{"formula": "4H-SiC", "sg": "P63mc", "case": "Al on Si's site next to O on C's site, 4H polytype, charge 0, spin 1/2, on the hexagonal site of C and the quasi-cubic site of Si, about C1 symmetry, nucleus: Si with 4 C at 1.87 to 1.89 Å, 2.9 Å from the atom with the most spin, the 3rd highest in isotropic coupling's size of 3 such", "xc": "HSE06", "remark": "the isotropic part lacks core polarization", "²⁹Si A-tensor principal component of least magnitude [MHz]": -27.1, "intermediate-magnitude principal value of the ²⁹Si hyperfine tensor [MHz]": -28.4, "largest-magnitude principal component of A(²⁹Si) [MHz]": -34.5}